{"compound": "SiO2", "space_group": "P3_121", "system": "α-quartz type, equibiaxial tensile strain in the (10-10) plane, relaxed along the plane normal", "method": "DFT-r2SCAN", "remark": "past the peak, where the crystal may have given way", "εzz at εxx = εyy = 23% [%]": -10.4}
{"compound": "pristine surface of amorphous InGaZnO4", "system": "surface Zn atom (bonded to 3 O, and to Cl of the adsorbate; 1.6 Å below the adsorbate-free surface's top heavy atom) beside intact adsorbed AlMe2Cl, areal coverage of 0.86 per square nanometer", "method": "r2SCAN ΔSCF on r2SCAN+rVV10 geometries", "remark": "its lab check passed, but had no case like this; one small patch, and a learned potential made the glass; at best metastable, as a reacted form is lower", "Zn 2p3/2 binding energy shift relative to the substrate peak [eV]": 0.36, "initial-state Zn 2p3/2 chemical shift referenced to the substrate signal [eV]": 0.28, "final-state contribution to the Zn 2p3/2 core-level shift relative to the substrate peak [eV]": 0.08}